crystal	symmetry	case	theory	remark	surface energy [J m⁻²]
(001)-oriented La$_{4}$O$_{4}$TeS$_{2}$ surface	Amm2, No. 38	-	r²SCAN	may be polar	0.81
Cs2PSe5	P-1	(11-1) surface	r2SCAN+rVV10	-	0.23
alpha-Mg3Bi2	P-3m1	(0001) surface	r2SCAN+rVV10	-	0.45
Sc3ZnC	Imma	(110) surface	r²SCAN	perhaps lowered by a distortion	1.57
(001)-oriented Ga$_{8}$Ag$_{3}$Tb$_{3}$ surface	Immm, No. 71	-	r²SCAN	-	1.14
(10$\bar{1}$4)-oriented NbHfC$_{2}$ surface	R$\bar{3}$m, No. 166	-	r²SCAN	-	1.67
Zr5Sb3S	P63/mcm	(10-11) surface	GGA-PBEsol	-	1.32
(110)-oriented Bi$_{4}$Ba$_{8}$H$_{2}$O surface	I4/mmm, No. 139	-	r²SCAN	-	0.50
(001)-oriented InSb$_{2}$Te surface	P4/mmm, No. 123	-	r2SCAN+rVV10	-	0.50
(301)-oriented TlHClF surface	Ima2, No. 46	-	r2SCAN+rVV10	-	0.26
(111)-oriented CuNiZr$_{2}$ surface	P2$_{1}$/m, No. 11	no spin	r²SCAN	-	1.78
(0001)-oriented In$_{2}$Rh$_{3}$S$_{2}$ shandite surface	-	-	r2SCAN+rVV10	-	0.99
(010)-oriented CoFe$_{14}$Si surface	Cmmm, No. 65	-	r²SCAN	-	2.51
GaTa3O9	Pmc21	(001) surface	r²SCAN	-	0.87
(101)-oriented AuZnCuSiTe$_{4}$ surface	I$\bar{4}$, No. 82	-	r2SCAN+rVV10	-	0.43
(213)-oriented ZnLa$_{2}$BaO$_{5}$ surface	I4/mcm, No. 140	-	r²SCAN	-	1.04
(211)-oriented PtO surface	P4$_{2}$/mmc, No. 131	-	r²SCAN	-	1.20
Hf2AuAl3	R-3m	(11-20) surface	r²SCAN	-	1.84
(11$\bar{2}$0)-oriented ZnHgS$_{2}$ surface	R3m, No. 160	-	r²SCAN	-	0.29
TiO	Fm-3m	(311) surface	r²SCAN	perhaps lowered by a distortion	0.93
(010)-oriented wurtzite-stannite CdCu$_{2}$GeS$_{4}$ surface	-	-	r2SCAN+rVV10	-	0.39
(102)-oriented AlGaCu$_{2}$S$_{4}$ surface	I$\bar{4}$, No. 82	-	r²SCAN	-	0.67
(331)-oriented NbSrBaSiO$_{6}$ surface	F$\bar{4}$3m, No. 216	-	GGA-PBEsol	-	0.82
(10$\bar{1}$1)-oriented SrBON surface	R$\bar{3}$c, No. 167	-	r²SCAN	-	0.92